Computed values

Al<sub>5</sub>Ga<sub>3</sub>P<sub>2</sub>Sb<sub>6</sub> [No. 6] by PBEsol -> E<sub>mix</sub> (ref. Ga<sub>4</sub>PSb<sub>3</sub> and Al<sub>4</sub>PSb<sub>3</sub>, both R3m) 9.966 meV per atom
Al<sub>3</sub>Ga<sub>5</sub>P<sub>2</sub>Sb<sub>6</sub> [No. 6] by HSE06 (remark: doubtful: it includes the strain energy of another functional's geometry) -> E<sub>mix</sub> (ref. Ga<sub>4</sub>PSb<sub>3</sub> and Al<sub>4</sub>PSb<sub>3</sub>, both R3m) 2.490 meV per atom